Q: What does r2SCAN+rVV10 give for Ca2S4Sn in Fd-3m, cubic?
A: The shear modulus is 26 GPa and the Young's modulus is 67 GPa.

Q: What does r2SCAN+rVV10 give for CrFe3As3 in C2/m (remark: the magnetic order is undecided)?
A: The net moment is 1.56 μB per atom.

Q: What does r2SCAN give for CaSc2Si2 in Cmmm, orthorhombic?
A: The volume is 22.6 Å³ per atom.

Q: What does r2SCAN+rVV10 give for AsCdGaO in R3, rhombohedral?
A: The volume is 18.9 Å³ per atom.

Task: estimate the r2SCAN result for GaS3Sr in C2, monoclinic.
Answer: calculated least direct gap 2.25 eV

Task: estimate the r2SCAN+U result for CoRuO3 in R3c.
Answer: net moment 0.20 μB per atom

Task: estimate the r2SCAN result for the HfZn3(310) surface in Cmcm, orthorhombic.
Answer: work function 4.42 eV

Task: estimate the r2SCAN+U+rVV10 result for GaSnF7 in C2221.
Answer: calculated band gap 4.71 eV